Simulation summary

PBEsol run on (10-10) CsCdBr3 surface in No. 194, 13.2 Å thick layer finished: ionization potential = 5.7 eV
LDA run on Heusler LiPd2Ge finished: density of states within about 0.4 eV of the Fermi level = 0.439 states/eV per atom
PBE run on ordered ZnSe0.25S0.75 in No. 8 finished: lattice constant a = 6.748 Å, lattice constant b = 3.898 Å, lattice constant c = 12.93 Å, density = 4.329 g/cm³, mean distance to the nearest neighbour = 2.367 Å, mean distance from S to its 4 nearest neighbours = 2.369 Å
PBE run on (0 1 0) α-PbO2-type GeO2 surface, 10.8 Å thick layer finished: electron affinity = 6.4 eV
LDA run on NaSbTe2 in No. 166 (remark: doubtful: it includes the strain energy of another functional's geometry) finished: formation energy = -0.5 eV/atom
PBE0@PBE run on (0 1 0) ordered In0.5Al0.5P0.5As0.5 surface in No. 6, 18.4 Å thick layer finished: electron affinity = 3.7 eV
rVV10 run on MoWTe4 in C2/m, sheet, 4 layers finished: ionization potential = 4.8 eV
PBE run on ordered TaWGe0.5Si3.5 in No. 44, neutral vacancy on the Si sublattice (site 3 of 7), 24-atom cell, μ_i = μ_i(pure element) finished: formation energy = 2.5 eV
PBE run on C40 TaSi2 in P6422 finished: formation energy = -0.5 eV/atom [experimental value: formation enthalpy = -119.3 kJ/mol (298 K)]
optB88-vdW run on ordered PtS0.5Se1.5 in No. 156, neutral vacancy on the S sublattice, supercell of 24 atoms finished: density of states within about 0.4 eV of the Fermi level = 0.311 states/eV per atom
LDA run on K2NO8I in I-4m2 finished: volume = 15 Å³/atom
PBE run on ZrRu2 in No. 194 finished: density of states within about 0.4 eV of the Fermi level = 1.009 states/eV per atom
PBE run on Ga3AsSb2 in P3m1, neutral Sb-on-As antisite, 24-atom cell finished: mean outward shift of the defect site's first shell of neighbours = 0.117 Å, largest shift of a host atom = 0.154 Å
EAM (force field) run on (1 0 0) ordered W0.25Mo0.75 surface in No. 12, 8.9 Å thick layer finished: surface energy = 2.3 J/m2
PET-OMAD-S (machine-learned potential) run on (1 0 0) InGa2As3 surface in No. 119, 4.2 Å thick layer finished: surface energy = 0.5 J/m2
PBE run on (0 0 1) NaPF6 surface in No. 225, 11.7 Å thick layer finished: ionization potential = 9.1 eV
PBEsol run on ordered Mg0.5Zn0.5SnO3 in No. 146, Sb substitutional on Sn (site 2 of 2), sublattice concentration 1/8 (remark: doubtful) finished: substitution energy = 1.7 eV
PBEsol run on LaYNb2O8 in No. 5, neutral antisite La on the Nb sublattice (site 2 of 2), supercell of 24 atoms finished: net spin moment of the cell = 1.999 μB, largest spin moment on one atom = 0.402 μB
LDA run on TaMoSe4 in No. 59, free-standing 2D crystal, 1 monolayer finished: work function = 5.6 eV
MACE-MPA-0+D3(BJ) (machine-learned potential) run on Sn3S2Se4 in Cm finished: bulk modulus = 30 GPa
revPBE run on (1 1 0) B3 BeTe surface, 13.9 Å thick layer finished: calculated smallest direct gap = 2.575 eV [experimental value: bulk BeTe (F-43m): smallest direct gap = 4.1 eV (298 K)]
r2SCAN run on Hf2Zr2N3 in No. 160, neutral vacancy on the Hf sublattice (3-fold site), biaxially strained by -0.8% in the (0001) plane (ordered-cell indices), supercell of 28 atoms, chemical potentials of the pure elements finished: formation energy = 2.9 eV
PBEsol+D3 run on MgZn5O6 in No. 157 finished: hole mass (harmonic mean over directions) = 0.612 m_e
LDA run on AlIn2Ga2P5 in I-4m2 finished: hole mass (harmonic mean over directions) = 0.203 m_e, highest zone-centre vibration of the computed cell = 440.7 cm⁻¹, energy of mixing from In3Ga2P5 and Al3Ga2P5 in the I-4m2 structure = 6.941 meV/atom